First-principles data

Q: What does DFT-PBEsol give for a neutral interstitial H atom in Zn4LaMg8 [I4/mmm, no. 139] (52-atom supercell) (remark: doubtful)?
A: The average DOS within approximately ±0.4 eV of the Fermi level is 0.334 states/eV per atom.

Task: estimate the PBEsol+DMFT result for FeMn2B2 [P4/mbm, no. 127].
Answer: largest paramagnetic-state d-shell local moment at long times 0.998 Bohr magnetons, largest instantaneous d-shell moment m_inst 2.131 Bohr magnetons and mass enhancement m*/m 2.575